DFT results

Formula & System & Functional & Calculated energy gap [eV] \\
\hline
MAX-phase V2GaC & +1.5% isotropic strain within the (0001) plane & hybrid DFT (HSE06) & 0.00 \\